Simulation summary

DFT-r2SCAN predicts that a Ga atom (bonded to 4 O; 3.80 Å from the defect) at an O vacancy (charge +2; the missing O was bonded to 1 In and 2 Ga; nearest metals Ga at 1.8 Å, Ga at 2.2 Å, In at 2.7 Å, Ga at 3.5 Å and Ga at 3.5 Å) in a-InGaO (In:Ga = 1:2) (remark: such values missed their lab check; a learned potential made the glass; includes a lasting rearrangement of the glass) has a quadrupole coupling C_Q of ⁷¹Ga of 15.5 MHz and a field-gradient asymmetry η of 0.83. DFT-r2SCAN predicts that a Ga atom (bonded to 3 O and 1 H; to 4 O without the defect; 1.71 Å from the defect) at an O vacancy holding one H (charge +1; as H on metal; the missing O was bonded to 3 Ga; nearest metals Ga at 1.7 Å, Ga at 1.9 Å, Ga at 2.0 Å, Zn at 3.5 Å and Zn at 3.5 Å) in non-crystalline In–Ga–Zn oxide with [In]:[Ga]:[Zn] = 1:3:2 (remark: such values missed their lab check; a learned potential made the glass) has a quadrupole coupling C_Q of ⁷¹Ga of 33.7 MHz and a field-gradient asymmetry η of 0.22.